Computed values

formula	symmetry	case	functional	remark	result
Si–N bond cleavage by aqueous OH⁻ in the silicon nitride cluster model Si(NH2)3-N(SiH3)2	-	1 M etchant, 3 more waters treated explicitly, associative channel	r²SCAN-D4/SMD//B3LYP-D4	this method missed its lab check	ΔG(separated reactants → reactant complex) at 25 °C 27.7 kJ/mol; G_rel of the 1st TS (forming Si–O bond, 25 °C, zero at separated reactants) 58.4 kJ/mol; G_rel of the intermediate (adduct, 25 °C, separated reactants as reference) 32.4 kJ/mol; free energy of the second transition state (Si–N bond breaking) relative to the isolated reactants at 25 °C 50.8 kJ/mol; Gibbs free energy of the product complex relative to the separated reactants at 25 °C -28.3 kJ/mol
RuO(OH)* dissociation to RuO* + OH* on RuAl(100)-Al	-	-	rev-vdW-DF2	-	TS Ru···O distance (bond cleavage) 2.45 angstrom; ν‡ (magnitude of the imaginary frequency, fixed slab) 122 cm^-1; transition-state net Bader charge of the adsorbate -3.14 e; zero-point energy correction to the forward activation energy -0.03 eV
shorted SrRuO3(001)/PbTiO3(001)/SrRuO3(001) MFM stack (tetragonal P4mm ferroelectric, RuO2 electrode termination)	-	13 cation layers, PbO-terminated, cubic perovskite SrRuO3 strained to match the film, abrupt interfaces, single domain	LDA on r²SCAN+rVV10 geometries	the same calculation in HSE06 missed its lab check; a band edge is near the Fermi level in r2SCAN+rVV10, so carriers may spill into the film	Φ_n (P pointing away from the interface) 0.87 eV; electron injection barrier at the electrode to which the polarization points -0.08 eV; hole injection barrier at the electrode from which the polarization points away 0.68 eV; p-type Schottky barrier with polarisation pointing towards the interface 1.64 eV
SiC	P63mc	substitutional N on the C site at the (4,4) quadruple Shockley stacking fault on the (0001) plane, 4H host, Zhdanov sequence running toward the Si-terminated surface, +1 charge state, energy zero at its bulk hexagonal site on the polar SF's lower-energy side	PBEsol on rescaled r²SCAN geometries (VASP)	not checked against measurements; uncertain by about 0.01 eV from the potential step across the fault	segregation energy in a hexagonally stacked layer 0.9 Å from the fault centre towards the cation face 0.124 eV; site energy E_site in cubic (ABC) stacking at a distance of 1.6 Å from the central plane of the fault in the anion-face direction 0.173 eV; site energy E_site in cubic (ABC) stacking at a distance of 4.1 Å from the central plane of the fault in the anion-face direction 0.088 eV
melt-quenched amorphous InGaZnO4 (quench rate 270 K/ps)	-	O atom (bonded to 2 In and 1 Zn at 2.05 to 2.14 Å), pristine structure from quench run 4	DFT (r2SCAN)	such values missed their lab check; a learned potential made the glass	oxygen-17 quadrupolar coupling C_Q 4.67 MHz; EFG tensor asymmetry 0.61
clean (111) surface of copper	-	reaction [C5H9O2]* + HfCl4 → Cl* + [C5H9O2]HfCl3* at a full inhibitor layer of pivalic acid (bound by tBuCOOH → C5H9O2* + ½ H2; 3.4 per nm²), 1.48 nm² supercell, gas pressure 10 Pa	transition-state theory on rev-vdW-DF2//r²SCAN+rVV10	not checked against measurements; a chelated product may be lower; a product has no bond to the surface, and might desorb; from a constrained structure, not a true saddle; the product can fall back, so it assumes a further step that takes 1 s; the top may be a constrained point on the way into the layer; with estimated vibrations	log₁₀ of the net reaction rate per surface site (s⁻¹) at 150 °C, side reactions ignored -6.7; log₁₀ of the net reaction rate per surface site (s⁻¹) at 250 °C, side reactions ignored -6.5; log₁₀ of the net reaction rate per surface site (s⁻¹) at 350 °C, side reactions ignored -7.4
zb-AlN:In with In on 16.7% of cation sites	-	no applied stress, one SQS realization with cell contents Al40In8N48	DFT (r2SCAN)	not checked against measurements	total energy relative to the wurtzite structure 16.2 meV per formula unit
gas-phase reaction Zn(allyl)Cl → ZnCl + allyl	-	-	PBE0-D3(BJ)	not checked against measurements	bond dissociation energy at 298 K (as an enthalpy) 228.1 kJ/mol; reaction entropy at 298 K and 1 bar 146 J/(mol K)
aqueous [Au(OH)2]⁻	-	linear, singlet	B3LYP-D4/C-PCM with no outer waters	-	highest harmonic vibrational frequency 3788 cm^-1
amorphous mixed oxide of indium, gallium and zinc in the atomic proportions 4:2:3	-	In atom (with a share of the trapped electrons; neighbours O at 2.08, 2.13, 2.23 and 2.52 Å; nearest metal Ga at 2.69 Å; 1.69 Å from the defect) at an O vacancy (charge 0; the missing O was bonded to 1 In, 1 Ga and 1 Zn; nearest metals Ga at 1.5 Å, In at 1.7 Å, Zn at 2.3 Å, In at 3.2 Å and Zn at 3.4 Å)	DFT (r2SCAN)	such values missed their lab check, which had only other elements; a learned potential made the glass	¹¹⁵In quadrupole coupling C_Q (eQV_zz/h) -351 MHz; EFG tensor asymmetry 0.39
wurtzite AlN with Zn on 16.7% of the cation sites and Hf on 16.7% of the cation sites	-	stress-free, one quasi-random Al32Zn8Hf8N48 cell	DFT (PBEsol)	the same calculation in r2SCAN+rVV10 missed its lab check	kt² 14.1 %
a bilayer of MoSSe (S-Mo-Se from the bottom) on MoSe2 in AbA CbC stacking	-	sites lettered from the bottom, anions in capitals, strained to a common lattice	rev-vdW-DF2	not checked against measurements	valence band edge referenced to the upper vacuum level -4.839 eV; conduction band minimum relative to the top vacuum level -4.006 eV
diamond cubic Si	-	substitutional Ta dopant (Ta_Si), off-centre Ta configuration, q = +1, n_def = 1 × 10^20 cm^-3, phonon–electron scattering omitted	HSE06 (partly with r²SCAN force constants) + T-matrix and Boltzmann transport	the same calculation in r2SCAN missed its lab check on dopants that give free carriers; from a small supercell, whose images affect the defect strongly	reduction in lattice thermal conductivity at 300 K 72 %; Δ(1/κ) at 300 K 15 m K/kW
CoCl2(ads) on CoSi2(111) with Si termination	-	-	rev-vdW-DF2	-	vibrational zero-point energy change accompanying adsorption 0.03 eV; net adsorbate charge (Bader partitioning of the electron density) -1.14 e; Δφ on adsorption at 1.12 nm² per adsorbate 0.08 eV; maximum harmonic vibrational wavenumber of the adsorbate 293 cm^-1
antiparallel bilayer of WS2 in AbA BaB stacking	-	site order: bottom to top, uppercase = anion	HSE06 on r²SCAN+rVV10 geometries	not checked against measurements	valence band maximum at the Γ point with respect to the top-surface vacuum level -5.750 eV; projected weight of the highest-energy valence band state on layer 1 from the bottom 50 %; projected weight of the highest-energy valence band state on layer 2 from the bottom 50 %; CBM at K vs. vacuum (top surface) -3.804 eV; proportion of the conduction-band-edge state localised in layer 1 from the bottom 50 %; proportion of the conduction-band-edge state localised in layer 2 from the bottom 50 %
Nd-doped monoclinic ZrO2 (P21/c) with Nd on 6.25% of cation sites and charge-compensating vacancies on 1.56% of O sites	-	no applied stress, one SQS realization with cell contents Zr30Nd2O63	DFT (PBEsol)	not checked against measurements	ΔE vs. Pca2_1 -31.5 meV per formula unit